Simulation summary

Formula; Space group; Functional; Result
In₇P₃As₃Sb; Imm2, #44; vdW-DF-cx; calculated band gap 0.0 eV
Y₂O; P-3m1, #164; SevenNet-l3i5 (machine-learned potential); "elastic constant C44 40.21 GPa; Poisson's ratio (Hill average) 0.268; longitudinal speed of sound in a polycrystal 5.227 km/s; transverse speed of sound in a polycrystal 2.944 km/s; elastic Debye temperature 356.6 K"